Computed values

When tetragonal CrSCl (space group I41md) (transition: Curie) is calculated with r2SCAN+rVV10 fit to orders, mean field, the MFA Curie temperature from a fit to different magnetic orderings is 354 K. We ran r2SCAN+U fit to orders on monoclinic NiMnIn2O6 (space group P21/c) (transition: Curie) and found that its MFA Curie temperature from a fit to different magnetic orderings is 128 K, its Weiss temperature θ from a fit to spin-configuration energies is 119 K, its magnon band width W_mag (fit to spin configurations) is 60 meV and its Dsw (energy-mapping method) is 51 meV Å². When tetragonal CrTeI (space group I41md) (transition: Curie) is calculated with r2SCAN+rVV10 fit to orders, mean field, the MFA Curie temperature from a fit to different magnetic orderings is 523 K.